Calculated properties

According to r2SCAN+rVV10, orthorhombic intermetallic Ni5In2 [Cccm, no. 66] has a DOS near E_F (about ±0.4 eV) of 0.927 states/eV per atom.